Calculated properties

According to RPBE ΔSCF on r2SCAN+rVV10 geometries, a surface Pd atom (bonded to 9 Pd, and to Si and Cl of the adsorbate; 0.2 Å above the adsorbate-free surface's top heavy atom) beside reacted Si2Cl6 (split into Cl3Si (on Pd), 2 × Cl (on Pd) and ClSi (on Pd)) on adsorbate-free Pd (111) facet (coverage 0.95 × 10¹⁴ cm⁻²) (remark: its lab check passed, but had no case like this; other products may be lower) has a Pd 3d5/2 BE (vs. E_F, one-point calibration to experiment) of 335.69 eV and a XPS chemical shift of Pd 3d5/2 from the substrate component of 0.60 eV.